Simulation summary

formula, space group, system, functional, remark, result
wurtzite gallium nitride, P6₃mc, "Feᵢ center, charge +3, spin 5/2, about C3v symmetry, nucleus: N with 4 Ga at 1.96 to 2.02 Å, 2.53 Å from the atom with the most spin, mean of 3 alike", r2SCAN on HSE06 geometries, -, e²Qq/h (¹⁴N) -0.80 MHz; Voronoi spin population of the atom 0.082 electrons
α-quartz SiO2, P3221, "Al on Si's site next to N on O's site, charge 0, spin 1, about C1 symmetry, nucleus: N with 1 Si at 1.77 Å and 1 Al at 1.93 Å, part of the defect and with the most spin", r2SCAN on HSE06 geometries, -, e²Qq/h (¹⁴N) -5.15 MHz; Voronoi spin population of the atom 1.758 electrons
beta-Si3N4, P63/m, "Si on N's site, charge +2, spin 1/2, on the N site with 3 Si at a mean 1.73 Å, about C1 symmetry, nucleus: N with 3 Si at 1.71 to 1.74 Å, 2.97 Å from the atom with the most spin", r2SCAN on HSE06 geometries, -, e²Qq/h (¹⁴N) -1.67 MHz; Voronoi spin population of the atom 0.077 electrons
m-zirconium dioxide, -, "Nᵢ center, charge 0, spin 1/2, about C1 symmetry, nucleus: N with 1 O at 1.38 Å and 3 Zr at 2.20 to 2.74 Å, part of the defect and with the most spin", r2SCAN on HSE06 geometries, this charge is never the stable one, e²Qq/h (¹⁴N) -5.89 MHz; Voronoi spin population of the atom 0.681 electrons
silicon-I, -, "Nᵢ-Ge_Si associate, charge 0, spin 1/2, about Cs symmetry, nucleus: N with 3 Si at 1.73 to 1.77 Å, part of the defect, 1.73 Å from the atom with the most spin", r2SCAN on HSE06 geometries, -, e²Qq/h (¹⁴N) -2.39 MHz; Voronoi spin population of the atom 0.022 electrons
2H-aluminum nitride, -, "Al_N center, charge 0, spin 1, about C3v symmetry, nucleus: N with 4 Al at 1.87 to 1.92 Å, 3.17 Å from the atom with the most spin, mean of 6 alike", r2SCAN on HSE06 geometries, "the sign means little, as η is near 1", e²Qq/h (¹⁴N) 0.36 MHz
c-boron nitride, -, "C_B center, charge 0, spin 1/2, about C3v symmetry, nucleus: N with 4 B at 1.55 to 1.57 Å, 2.95 Å from the atom with the most spin, mean of 3 alike", r2SCAN on HSE06 geometries, this charge is never the stable one, e²Qq/h (¹⁴N) 0.08 MHz; Voronoi spin population of the atom 0.001 electrons
carbon, Fd3̄m, "N_C center, charge 0, spin 1/2, about C3v symmetry, nucleus: N with 3 C at 1.47 Å, part of the defect, 2.04 Å from the atom with the most spin", r2SCAN on HSE06 geometries, -, e²Qq/h (¹⁴N) -5.75 MHz; Voronoi spin population of the atom 0.174 electrons
disilicon dinitride oxide, Cmc2₁, "Fe_Si center, charge -1, spin 5/2, about C1 symmetry, nucleus: N with 2 Si at 1.67 to 1.68 Å and 1 Fe at 1.90 Å, 1.9 Å from the atom with the most spin", r2SCAN on HSE06 geometries, -, e²Qq/h (¹⁴N) -1.19 MHz; Voronoi spin population of the atom 0.177 electrons
4H-silicon carbide, -, "N_C-As_Si associate, 4H polytype, charge +1, spin 1/2, on the hexagonal site of C and the quasi-cubic site of Si, about Cs symmetry, nucleus: N with 3 Si at 1.80 to 1.81 Å, part of the defect, 2.39 Å from the atom with the most spin", r2SCAN on HSE06 geometries, -, e²Qq/h (¹⁴N) -0.89 MHz; Voronoi spin population of the atom 0.246 electrons
alpha-aluminum oxide, R3̄c, "Hᵢ-N_O associate, charge -1, spin 1/2, about C1 symmetry, nucleus: N with 4 Al at 1.82 to 1.89 Å, part of the defect, 3.55 Å from the atom with the most spin", r2SCAN on HSE06 geometries, this charge is never the stable one, e²Qq/h (¹⁴N) -0.56 MHz; Voronoi spin population of the atom -0.001 electrons
wurtzite ZnO, P63mc, "N on O's site next to interstitial Zn, charge +2, spin 1/2, about C1 symmetry, nucleus: N with 5 Zn at 1.97 to 2.20 Å, part of the defect and with the most spin", r2SCAN on HSE06 geometries, -, e²Qq/h (¹⁴N) 3.77 MHz; Voronoi spin population of the atom 0.605 electrons